{"compound": "monoclinic KCaSiO3(OH)", "space_group": "P21", "system": "gap: HSE06, wavelength: 589, thickness: 500", "method": "an independent-particle absorption spectrum with spin-orbit coupling (r2SCAN, with HSE06's shift)", "theoretical height of the onset of absorption above the band gap with spin-orbit coupling [eV]": 0.88, "refractive index at 589 nm with spin-orbit coupling": 1.63, "birefringence at 589 nm with spin-orbit coupling": 0.017}
{"compound": "tetragonal Al2SiTe", "space_group": "I-42d", "system": "gap: HSE06, wavelength: 1550, thickness: 500", "method": "an independent-particle absorption spectrum with spin-orbit coupling (r2SCAN, with HSE06's shift)", "theoretical height of the onset of absorption above the band gap with spin-orbit coupling [eV]": 1.04, "refractive index at 1550 nm with spin-orbit coupling": 3.11, "birefringence at 1550 nm with spin-orbit coupling": 0.021}